Calculated properties

At the r²SCAN+rVV10 level, the reaction [C2H3O2]* + TiCl4 → Cl* + [C2H3O2]TiCl3* at a full inhibitor layer of acetic acid (bound by AcOH + OH* → C2H3O2* + H2O; 4.1 per nm²), less one molecule per cell, on amorphous TiO2 with 4.1×10¹⁴ OH/cm² (simulation cell cross-section 1.46 nm²) (remark: one patch of a glass that a learned potential made) shows a reacting Ti-O distance at the transition state (shorter of two) of 2.12 Å, a reacting Ti-O distance at the transition state (longer of two) of 3.15 Å, a reacting Cl-Ti distance at the transition state (shorter of two) of 2.37 Å and a reacting Cl-Ti distance at the transition state (longer of two) of 3.07 Å. According to r²SCAN+rVV10, the reaction [C2H3O2]* + TiCl4 → Cl* + [C2H3O2]TiCl3* at a full inhibitor layer of acetic acid (bound by AcOH → C2H3O2* + ½ H2; 7.6 per nm²) on bare (0001) face of ruthenium (simulation cell cross-section 1.57 nm²) has a reacting Ti-O distance at the transition state of 1.86 Å, a reacting Ti-Cl distance at the transition state of 2.86 Å and a reacting Cl-Ru distance at the transition state of 3.58 Å.